* HfZrO4 in Cmmm, cobalt replacing zirconium (Co_Zr): HSE06 minimum Co–O interatomic distance in charge state +3 1.77 angstrom, Δr(Co) from the lattice site, q = +3 0.28 angstrom, minimum Co–O interatomic distance in charge state 0 1.93 angstrom, Δr(Co) from the lattice site, q = 0 0.00 angstrom, minimum Co–O interatomic distance in charge state -1 1.98 angstrom, Δr(Co) from the lattice site, q = -1 0.00 angstrom
* monoclinic HfO2 in P21/c, interstitial Co: HSE06 minimum Co–O interatomic distance in charge state +3 1.82 angstrom, minimum Co–O interatomic distance in charge state +2 1.87 angstrom, minimum Co–O interatomic distance in charge state +1 2.00 angstrom, minimum Co–O interatomic distance in charge state 0 1.91 angstrom, minimum Co–O interatomic distance in charge state -1 1.88 angstrom